1. ZnO (hexagonal, P63mc) with 6.25% Ti occupancy on the Zn site (2.6×10²¹ cm⁻³), neutral dopants arranged periodically, fixed undoped r2SCAN cell, without spin-orbit interaction: HSE06 on r2SCAN geometries (remark: not checked against measurements) Fermi level relative to the conduction band minimum 1.768 eV
2. 4H-SiC (space group P6₃mc) with 1.56% of the C atoms replaced by Sb (7.6×10²⁰ cm⁻³), periodically repeated neutral dopants, h site coordinated by 4 Si, r2SCAN lattice constants of the pristine host, site symmetry 3m, no SOC: LAK on r2SCAN geometries (remark: not checked against measurements; another form is close in energy, and other methods may prefer it; the Fermi level is uncertain) Fermi level relative to the conduction band minimum 0.293 eV
3. 4H-SiC (P63mc) with a substitutional P concentration of 1.3×10²¹/cm³ (2.78% of C lattice sites), periodically repeated neutral dopants, h site coordinated by 4 Si, r2SCAN lattice constants of the pristine host, site symmetry 3m, no SOC: LAK on r2SCAN geometries (remark: not checked against measurements; another form is close in energy, and other methods may prefer it) ε_F − ε_c for the undoped host with a jellium background at matched electron concentration 0.372 eV
4. cubic SiC (3C, F-43m) doped with 7.6×10²⁰ cm⁻³ N (1.56% of the C sites), neutral dopants arranged periodically, fixed undoped r2SCAN cell, without spin-orbit interaction: r²SCAN (remark: not checked against measurements) electron Fermi energy (E_F − E_c) from the unperturbed host band structure at the same carrier concentration 0.421 eV, rigid-band density of states at the Fermi level of the undoped host at the same electron concentration 2.9e+21 per eV per cm³
5. In2O3 (cubic, Ia-3) with a substitutional W content of 9.5×10²⁰/cm³ (3.12% of In lattice sites), neutral dopants periodically arranged on sites of symmetry 2 with 6-fold oxygen coordination, undoped lattice constants from r2SCAN, SOC omitted: r²SCAN (remark: not checked against measurements; another form is close in energy, and other methods may prefer it) ε_F − ε_c for the undoped host with a jellium background at matched electron concentration 1.212 eV
6. GaN (P63mc) with Ge on 1.39% of the Ga sites (6.1×10²⁰ cm⁻³), periodic array of neutral dopants, at the undoped r2SCAN lattice, no spin-orbit coupling: LAK on r2SCAN geometries (remark: not checked against measurements) Fermi level relative to the conduction band minimum 0.925 eV
7. 4H-SiC (P63mc) with a substitutional Bi concentration of 1.0×10²¹/cm³ (2.08% of C lattice sites), periodically repeated neutral dopants, h site coordinated by 4 Si, r2SCAN lattice constants of the pristine host, site symmetry 3m, no SOC: HSE06 on r2SCAN geometries (remark: not checked against measurements; another form is close in energy, and other methods may prefer it) ε_F − ε_c for the undoped host with a jellium background at matched electron concentration 0.334 eV
8. hexagonal GaN (P63mc) in which Se substitutes for 1.39% of the N (dopant concentration 6.1×10²⁰ cm⁻³), neutral dopants arranged periodically, fixed undoped r2SCAN cell, without spin-orbit interaction: TASK on r2SCAN geometries (remark: not checked against measurements) ε_F − ε_c for the undoped host with a jellium background at matched electron concentration 0.947 eV